First-principles data

C₅H₄ (C2/m) was studied in r2SCAN+rVV10 (remark: or more), where its mh* along the heaviest direction equals 50 m0. NbSe₂Br₂ (C2/m) was studied in r2SCAN+rVV10, where its mh* along the heaviest direction equals 5.47 m0, its VB1–VB2 splitting at the VBM equals 1.05 eV, its smallest splitting between the lowest and next conduction bands near the conduction band minimum equals 0.63 eV, its smallest separation ΔE_min to the next band for near-edge hole states equals 0.79 eV, its smallest principal electron effective mass in the layer plane equals 0.46 m0 and its in-plane m*e,max/m*e,min equals 14.2. bismuth trifluoride (P6₃/mmc) was studied in DFT-r2SCAN, where its mh* along the heaviest direction equals 11.79 m0, its VB1–VB2 splitting at the VBM equals 0.02 eV, its smallest splitting between the lowest and next conduction bands near the conduction band minimum equals 0.00 eV, its smallest separation ΔE_min to the next band for near-edge hole states equals 0.00 eV, its mean effective mass m* of the heavier charge carrier equals 2.15 m0 and its average effective mass m* of the heavier charge carrier relative to that of the lighter one equals 1.27. Within DFT-r2SCAN, PbCrSe₂ (Cmcm) is found to have a mh* along the heaviest direction of 1.72 m0, a VB1–VB2 splitting at the VBM of 0.50 eV, a smallest splitting between the lowest and next conduction bands near the conduction band minimum of 0.26 eV and a smallest separation ΔE_min to the next band for near-edge hole states of 0.00 eV. K₂MnSbCl (P4/nmm) was studied in r2SCAN+rVV10 (remark: or more), where its mh* along the heaviest direction equals 50 m0. Within DFT-r2SCAN, TlOCN (Ima2) is found to have a mh* along the heaviest direction of 1.34 m0, a VB1–VB2 splitting at the VBM of 1.26 eV, a smallest splitting between the lowest and next conduction bands near the conduction band minimum of 0.58 eV and a smallest separation ΔE_min to the next band for near-edge hole states of 1.06 eV. Within r2SCAN+rVV10, wurtzite gallium arsenide is found to have a mh* along the heaviest direction of 0.79 m0, a VB1–VB2 splitting at the VBM of 0.00 eV, a smallest splitting between the lowest and next conduction bands near the conduction band minimum of 0.01 eV, a smallest separation ΔE_min to the next band for near-edge hole states of 0.00 eV, a mean effective mass m* of the heavier charge carrier of 0.54 m0 and an electron–hole directional contrast of 1.2. Experiment gives GaAs (zinc blende, F-43m) a hole mass of 0.5 m_e. Al₃BC₃ (P6₃/mmc) was studied in r2SCAN+rVV10, where its mh* along the heaviest direction equals 1.72 m0, its VB1–VB2 splitting at the VBM equals 0.00 eV, its smallest splitting between the lowest and next conduction bands near the conduction band minimum equals 0.23 eV, its smallest separation ΔE_min to the next band for near-edge hole states equals 0.00 eV, its mean effective mass m* of the heavier charge carrier equals 1.32 m0 and its electron–hole directional contrast equals 2.1. Within r2SCAN+rVV10, ordered CrSeI₀.₅Br₀.₅ (Pmmm) is found to have a mh* along the heaviest direction of 2.50 m0, a VB1–VB2 splitting at the VBM of 0.18 eV, a smallest splitting between the lowest and next conduction bands near the conduction band minimum of 0.09 eV and a smallest separation ΔE_min to the next band for near-edge hole states of 0.00 eV. CaMn₂Bi₂ (P3̄m1) was studied in r2SCAN+rVV10, where its mh* along the heaviest direction equals 1.13 m0, its VB1–VB2 splitting at the VBM equals 0.00 eV, its smallest splitting between the lowest and next conduction bands near the conduction band minimum equals 0.54 eV and its smallest separation ΔE_min to the next band for near-edge hole states equals 0.00 eV. Na₂CaTa₂O₇ (I4/mmm) was studied in a calculation of effective masses (r2SCAN on HSE06's structure, without spin-orbit coupling), where its mh* along the heaviest direction equals 11.82 m0, its VB1–VB2 splitting at the VBM equals 0.08 eV, its smallest splitting between the lowest and next conduction bands near the conduction band minimum equals 0.12 eV and its smallest separation ΔE_min to the next band for near-edge hole states equals 0.00 eV. calcium orthostannate (Pbam) was studied in DFT-r2SCAN, where its mh* along the heaviest direction equals 4.16 m0, its VB1–VB2 splitting at the VBM equals 0.05 eV, its smallest splitting between the lowest and next conduction bands near the conduction band minimum equals 1.30 eV and its smallest separation ΔE_min to the next band for near-edge hole states equals 0.00 eV. Pb₂SeBr₂ (P3̄m1) was studied in r2SCAN+rVV10, where its mh* along the heaviest direction equals 0.92 m0, its VB1–VB2 splitting at the VBM equals 1.11 eV, its smallest splitting between the lowest and next conduction bands near the conduction band minimum equals 1.31 eV, its smallest separation ΔE_min to the next band for near-edge hole states equals 0.91 eV and its mean effective mass m* of the heavier charge carrier equals 0.62 m0. Within DFT-r2SCAN, MgZrN2 (R-3m) is found to have a mh* along the heaviest direction of 1.13 m0, a VB1–VB2 splitting at the VBM of 0.00 eV, a smallest splitting between the lowest and next conduction bands near the conduction band minimum of 4.20 eV and a smallest separation ΔE_min to the next band for near-edge hole states of 0.00 eV. Within r2SCAN+rVV10, Ge11Si3 (R3) is found to have a mh* along the heaviest direction of 0.25 m0, a VB1–VB2 splitting at the VBM of 0.00 eV, a smallest splitting between the lowest and next conduction bands near the conduction band minimum of 0.33 eV, a smallest separation ΔE_min to the next band for near-edge hole states of 0.00 eV and an electron Fermi surface complexity factor of 11.7. BiSI (Pmmn) was studied in DFT-r2SCAN, where its mh* along the heaviest direction equals 8.00 m0, its hole DOS mass equals 2.94 m0, its VB1–VB2 splitting at the VBM equals 0.27 eV, its smallest separation ΔE_min to the next band for near-edge hole states equals 0.00 eV and its average in-plane me* equals 0.16 m0.